Simulation summary

We ran r2SCAN on He trapped at a vacancy of Ti in tetragonal TiAl₃ (titanium trialuminide) [No. 139] (He next to 12 Al) and found that its shortest He-Al distance is 2.63 Å and its distance of He from the nearest ideal Ti site (a vacated one) is 0.00 Å.